molybdenum mononitride (P6_3/mmc), neutral vacancy on the N sublattice, supercell of 32 atoms, under molybdenum-rich conditions by vdW-DF (remark: doubtful: it includes the strain energy of another functional's geometry) => formation energy E_f 0.21 eV
KLaTi2O6 (I-42m), (100) surface, 8.2 Å film by MACE-MPA-0+D3(BJ) (machine-learned potential) => surface energy σ 1.23 J m-2
Zn2Pt (Fm-3m), Pt-site Au, 1/8 substitution by r2SCAN => DOS within ~0.4 eV of EF 0.310 states/eV per atom
SnGeTe2 (Cm), (010) facet, 6.5 Å thin film by PBEsol => average nearest-neighbor distance ⟨dNN⟩ 2.752 angstrom, film thickness measured between the outermost atomic centers 4.278 angstrom, shortest interatomic distance d_min 2.566 angstrom
MoWSeS3 (P3m1) by GW (G0W0 from PBE) (remark: doubtful) => calculated band-gap energy 1.21 eV
orthorhombic platinum monosilicide (Pnma), (100) facet, 11.2 Å thin film by PBEsol => surface energy σ 1.75 J m-2
In3P2As (P-3m1), P-site Si, 1/8 substitution by LDA => DOS within ~0.4 eV of EF 0.474 states/eV per atom
Cu5Ni2 (C2/m), (100) facet, 4.1 Å thin film by vdW-DF-C09 => work function Φ 4.53 eV
H4MnO2BrCl (Cm) by PBE => density ρ 2.506 g/cm³, average nearest-neighbor distance ⟨dNN⟩ 1.410 angstrom, lattice parameter a 8.298 angstrom, b-axis lattice constant 8.874 angstrom, lattice parameter c 3.844 angstrom, β (conventional cell) 104.9 deg
Si5C3Ge2 (Cm) by r2SCAN => lattice parameter a 11.49 angstrom, b-axis lattice constant 3.323 angstrom, lattice parameter c 8.368 angstrom, β (conventional cell) 119.8 deg
Li6SbAs (R-3m), (10-10) facet, 5.2 Å thin film by PBEsol => surface energy σ 0.92 J m-2
C11b CuHf2, (001) facet, 16.8 Å thin film by WC (remark: doubtful: it includes the strain energy of another functional's geometry) => surface energy σ 2.75 J m-2